Simulation summary

DFT (r2SCAN) gives an ordered alloy formed by replacing 1 out of every 16 W atoms with Pt in tungsten [Im$\bar{3}$m] (neutral W15Pt cell of symmetry Pm-3m) a mean a-axis lattice parameter in terms of the host cell of 3.166 Å.